Calculated properties

PBEsol+SOC run on GdPdGe in No. 189 finished: electronic DOS in a window of about ±0.2 eV centered on the Fermi energy = 0.322 states/eV per atom, largest atomic spin magnetic moment = 6.760 μB, largest single-atom μ_orb (magnitude) = 0.037 μB